{"compound": "Pt4S3Se3Te2", "space_group": "Pm", "system": "+4.5% uniaxial strain parallel to [100]", "method": "PBE+D3(BJ)", "d_max from Te to its first coordination shell [angstrom]": 2.672, "strain averaged over the two transverse directions [%]": -0.672}
{"compound": "ordered W0.5Mo0.5Te2", "space_group": "P21/m", "system": "+3.6% uniaxial strain parallel to [100]", "method": "PBE+D3(BJ)", "d_max from Te to its first coordination shell [angstrom]": 2.868, "strain averaged over the two transverse directions [%]": -1.149}
{"compound": "CdHg3Se2Te2", "space_group": "Pm", "system": "-3.6% biaxial strain in the (001) plane", "method": "PBEsol", "d_max from Te to its first coordination shell [angstrom]": 2.818, "out-of-plane strain ε⊥ for the (001) orientation [%]": 3.232}
{"compound": "Te11Se", "space_group": "C2", "system": "(001)-plane biaxial strain: +1%", "method": "PBEsol", "d_max from Te to its first coordination shell [angstrom]": 2.935, "out-of-plane strain ε⊥ for the (001) orientation [%]": -1.210}
{"compound": "Ga2In2Se3Te", "space_group": "Fmm2", "method": "PBEsol", "d_max from Te to its first coordination shell [angstrom]": 2.638}
{"compound": "BiSb3SeTe5", "space_group": "Cm", "system": "(001)-plane biaxial strain: -3%", "method": "r²SCAN+D3(BJ)", "d_max from Te to its first coordination shell [angstrom]": 3.218, "out-of-plane strain ε⊥ for the (001) orientation [%]": 3.224}
{"compound": "SnGe2Te3", "space_group": "Cm", "system": "(100)-plane biaxial strain: -1%", "method": "PBE", "d_max from Te to its first coordination shell [angstrom]": 3.435, "out-of-plane strain ε⊥ for the (100) orientation [%]": 0.242}
{"compound": "PdPtTeSe3", "space_group": "Pc", "system": "(001)-plane biaxial strain: +3%", "method": "rev-vdW-DF2", "d_max from Te to its first coordination shell [angstrom]": 2.647, "out-of-plane strain ε⊥ for the (001) orientation [%]": -1.051}
{"compound": "MnTe", "space_group": "Cmcm", "system": "-1.2% uniaxial strain along [010]", "method": "PBEsol", "d_max from Te to its first coordination shell [angstrom]": 2.809, "strain averaged over the two transverse directions [%]": 0.560}
{"compound": "Zn2MnTe3", "space_group": "Cm", "system": "+1.6% uniaxial strain parallel to [100]", "method": "PBE", "d_max from Te to its first coordination shell [angstrom]": 2.724, "strain averaged over the two transverse directions [%]": -0.464}
{"compound": "Cd4SSeTe2", "space_group": "Pm", "system": "+1% uniaxial strain parallel to [010]", "method": "PBE", "d_max from Te to its first coordination shell [angstrom]": 2.860, "strain averaged over the two transverse directions [%]": -0.332}
{"compound": "Sn4SSeTe2", "space_group": "Pm", "system": "(001)-plane biaxial strain: +1.6%", "method": "r2SCAN", "d_max from Te to its first coordination shell [angstrom]": 3.485, "out-of-plane strain ε⊥ for the (001) orientation [%]": -1.787}